DFT results

Task: estimate the r²SCAN molecular dynamics result for the recoil ejection of H from the surface of Si(111) surface capped with one H per outermost atom and then modified by adding HCl at an areal density of 5.2 nm⁻² (H atom 2.27 Å below the topmost atom, with 1 H-Si bond to the surface, 4.203 eV recoil along the outward surface normal, 1.15 nm² cell, 0 K, single trajectory).
Answer: normal translational energy En of H at time 39.58 fs 0.15 eV and normal translational energy En of H at time 48.86 fs 0.17 eV